α-quartz silica (P3₂21, #154), pair made of F substituting for O and a Si vacancy defect, charge -2, spin 1/2, about C1 symmetry, nucleus: O with 1 Si at 1.58 Å, 2.29 Å from the atom with the most spin by r2SCAN on HSE06 geometries (remark: HSE06, which gave the structure, may spread the hole too far) → quadrupole coupling eQVzz/h of ¹⁷O -5.87 MHz, net spin on the atom (in its Voronoi cell) 0.337 electrons
cobalt disilicide (CoSi₂), (113) surface, fluorite structure, unreconstructed, vicinal to (111), terraces terminated by a complete Si-Co-Si trilayer, third most stable edge termination in PBEsol at mid-range chemical potentials, lowest-coordinated atom 4-fold Co, Si deficit of 1 per period relative to bulk plus terraces by LDA on rescaled PBEsol geometries (remark: not checked against measurements) → surface energy (chemical potentials midway between the pure elements' limits) 2.73 J/m²
CuAu-type In₀.₅Ga₀.₅As, Sb substituting for Ga, In and Ga in alternate (001) planes (the real alloy is mostly random), charge +2, atom: As with 1 Ga at 2.53 Å, 1 Sb at 2.63 Å and 2 In at 2.67 Å, 2.6 Å from the defect by r2SCAN ΔSCF (remark: such values missed their lab check; one k-point can split like atoms by about 0.3 eV) → initial-state part of the As 3d shift (relative to the perfect crystal) 1.04 eV
interstitial H near the interface of amorphous ZrO2 on amorphous Al2O3, 1.7 Å into the amorphous Al2O3 from interface 1, bonded to 1 O at charge +1, bonded to 1 Al at charge -1 by HISS (remark: one site in one model; shallow levels aren't counted) → stable charge with the Fermi level at the VBM of amorphous ZrO2 1 e, stable charge with the Fermi level at the CBM of amorphous ZrO2 -1 e
FeB-type TiSi (Pnma) by PBEsol + Boltzmann transport (remark: the same calculation in r2SCAN missed its lab check) → electron mean free path at 295 K, as ρλ over the phonon-limited resistivity (along a) 15.8 nm, electron mean free path at 295 K, as ρλ over the phonon-limited resistivity (along b) 14.7 nm, electron mean free path at 295 K, as ρλ over the phonon-limited resistivity (along c) 16.0 nm, current-weighted electron mean free path at 295 K (along a) 16.7 nm, current-weighted electron mean free path at 295 K (along b) 15.7 nm, current-weighted electron mean free path at 295 K (along c) 17.1 nm
bcc Mo Σ11 (332)[1-10] symmetric tilt grain boundary containing Nb, substitutional at the most compressed Mo site, one solute per 0.93 nm² by DFT (r2SCAN) (remark: this method missed its lab check) → segregation energy from a substitutional site in bulk Mo (negative if bound) 0.10 eV
12.5 cat.% Y-doped tetragonal (P42/nmc) HfO₂ with charge-compensating vacancies on 3.12% of the oxygen sites and the dopants filling consecutive cation planes perpendicular to the c axis of the polar phase, Hf₂₈Y₄O₆₂ supercell, zero stress by hybrid DFT (HSE06) (remark: not checked against measurements; the tetragonal cell is distorted, and is tetragonal only on average) → mean optical permittivity 4.32
H-covered Si(001)-2×1, band of the twist of GeH2 bonded to two Si (mixed with the wag of GeH2 bonded to two Si; one mode per cell) at the reacting site before the step H* + H* → H2(g) (with one atom from each of two neighbouring top atoms that aren't dimerised (SiH-H and GeH-H); each site atom also has an outer H), 2.4 nm² cell by r2SCAN+rVV10 → share of the named motion in the band 76 %